Calculated properties

At the r2SCAN level, SrGe2O5 (space group Cmce, no. 64) shows a percent change in lattice parameter a per 1% change in volume of 0.20, a percent change in lattice parameter b per 1% change in volume of 0.26 and a percentage change in lattice constant c for a volume change of 1% of 0.54. At the r2SCAN+rVV10 level, beta-TeO2 (space group Pbca) (at 300 K) shows a lattice thermal conductivity along the a axis within a single 100 nm grain of 3.0 W/mK, a b-axis lattice thermal conductivity of a single 100 nm grain of 5.2 W/mK and a c-axis lattice thermal conductivity of a single 100 nm grain of 0.96 W/mK.